gas-phase reaction Ni(Me-amd)2 → Ni(Me-amd) + Me-amd, Me-amd: N,N'-dimethylacetamidinate; r2SCAN+rVV10//PBE0-D3(BJ) (remark: not checked against measurements); enthalpy change for the reaction at 298 K 372.3 kJ/mol
the gas-phase reaction Ru(tmm)(CO)3 → Ru(CO)3 + tmm, tmm: trimethylenemethane; PBE0-D3(BJ) (remark: not checked against measurements; a species has a lower, rearranged form); enthalpy change for the reaction at 298 K 418.9 kJ/mol; ΔrS at 298 K, 1 bar 215 J/(mol K)
gas-phase reaction HfCl4 + SiH(NH2)3 → HfHCl3 + SiCl(NH2)3, second reactant: a molecular model of a hydride on nitride; surface modeled: silicon nitride; PBE0-D3(BJ)//ωB97X-D3(BJ) (remark: not checked against measurements; the pair has a much lower bound form, so the molecule may stay on the site instead); molar reaction enthalpy ΔrH at T = 298 K 82.7 kJ/mol
gas-phase reaction AsH2(iPr) → AsH3 + propene; r2SCAN-D4//PBE0-D3(BJ) (remark: not checked against measurements); ΔH(298 K) of reaction 89.7 kJ/mol
gas-phase reaction Sc(Me-amd)3 → Sc(CH3NC(CH3)NCH2)(Me-amd)2 + H, Me-amd: N,N'-dimethylacetamidinate; ωB97M-V//PBE0-D3(BJ) (remark: not checked against measurements); enthalpy change for the reaction at 298 K 356.8 kJ/mol
gas-phase reaction cyclo[C(CO)CHCHCHCH] → cyclo[CCHCHCHCH] + CO; ωB97M-V//PBE0-D3(BJ) (remark: not checked against measurements; spin-contaminated); enthalpy change for the reaction at 298 K 323.3 kJ/mol
reaction of AlF3 with SiH4 to form Al(SiH3)F2 and HF in the gas phase; CCSD(T)//ωB97X-D3(BJ) (remark: not checked against measurements); molar reaction enthalpy ΔrH at T = 298 K 166.8 kJ/mol
IrCl2 + SiH3Cl abstraction channel of the gas-phase IrCl3 + SiH3 reaction; r2SCAN-D4//ωB97X-D3(BJ) (remark: the same calculation in ωB97M-V missed its lab check on transition metals' reaction enthalpies; strong spin-orbit coupling is left out); molar reaction enthalpy ΔrH at T = 298 K -184.6 kJ/mol
homogeneous gas-phase addition reaction Ir(acac)(1,5-COD) + SiH4 → IrH(SiH3)(acac)(1,5-COD), acac: acetylacetonate, cod: 1,5-cyclooctadiene; PBE0-D3(BJ)//ωB97X-D3(BJ) (remark: the same calculation in ωB97M-V missed its lab check on transition metals' reaction enthalpies); molar reaction enthalpy ΔrH at T = 298 K -37.1 kJ/mol
gas-phase reaction Mg(acac)2 + H2O → Mg(OH)(acac) + Hacac, acac: acetylacetonato; CCSD(T)//PBE0-D3(BJ) (remark: not checked against measurements); ΔH(298 K) of reaction 142.1 kJ/mol
the gas-phase protolysis Ru(C2H5)Cp(CO)2 + HCOOH → Ru(C2H5)(HCOO)(CO)2 + CpH; r2SCAN-D4//ωB97X-D3(BJ) (remark: the same calculation in ωB97M-V missed its lab check on transition metals' reaction enthalpies); molar reaction enthalpy ΔrH at T = 298 K 71.0 kJ/mol
gas-phase ligand exchange Rh(CH2CHCHCH2)Cp + Al(CH3)3 → Rh(CH2CHCHCH2)(CH3) + Al(CH3)2Cp; PBE0-D3(BJ)//ωB97X-D3(BJ) (remark: not checked against measurements); molar reaction enthalpy ΔrH at T = 298 K 181.6 kJ/mol
gas-phase reaction Nb(OtBu)5 + H2O → Nb(OH)(OtBu)4 + tBuOH; ωB97M-V//PBE0-D3(BJ) (remark: not checked against measurements); ΔH(298 K) of reaction 4.1 kJ/mol; ΔGr at 298 K and 1 bar -8 kJ/mol; ΔGr at 500 K and 1 bar -18 kJ/mol; ΔGr at 700 K and 1 bar -29 kJ/mol
the gas-phase reaction SnH3(CF3) → SnH2 + CHF3; ωB97M(2)//PBE0-D3(BJ) (remark: not checked against measurements); ΔH(298 K) of reaction 40.3 kJ/mol
reaction of SiH3N(CH3)2 with SiH4 to form Si2H6 and HN(CH3)2 in the gas phase; ωB97M-V//ωB97X-D3(BJ) (remark: not checked against measurements); molar reaction enthalpy ΔrH at T = 298 K 53.2 kJ/mol; reaction free energy ΔG at 100 °C and 1 bar 48.2 kJ/mol; reaction free energy ΔG at 200 °C and 1 bar 46.6 kJ/mol; reaction free energy ΔG at 300 °C and 1 bar 45.0 kJ/mol; reaction free energy ΔG at 400 °C and 1 bar 43.3 kJ/mol
the gas-phase insertion Si(CH3)3(N(CH3)2) + SiF2 → CH3N(CH3)Si(CH3)2SiF2CH3; ωB97M-V//ωB97X-D3(BJ); molar reaction enthalpy ΔrH at T = 298 K -117.0 kJ/mol; reaction free energy ΔG at 100 °C and 1 bar -54.6 kJ/mol; reaction free energy ΔG at 200 °C and 1 bar -37.1 kJ/mol; reaction free energy ΔG at 300 °C and 1 bar -19.6 kJ/mol; reaction free energy ΔG at 400 °C and 1 bar -2.3 kJ/mol